First-principles data

HSE run on amorphous Al2O3/amorphous InGaZn4O7 heterostructure, Zn atom (bonded to 1 N at 1.93 Å and 3 O at 1.95 to 2.17 Å; bonded to the added N; 2.9 Å into the amorphous InGaZn4O7 from the interface) at an O vacancy with added N (charge 0; spin moment 1 μB; 2.2 Å into the amorphous InGaZn4O7 from the interface) in a stack (remark: one small model of the interface) finished: Zn IAO charge (ground state) = 1.48 e
RPBE//r2SCAN+rVV10 run on α-cristobalite SiO2(101) with 4.9 single silanols per nm², reaction O-H* + Ge(OEt)4 → O-Ge(OEt)3* + EtOH (first ligand exchange), 1.63 nm² cell (remark: r2SCAN+rVV10 missed its lab check on barriers) finished: intrinsic activation energy (adsorbed state to transition state) = 1.28 eV, ETS relative to the separated reactants = 1.25 eV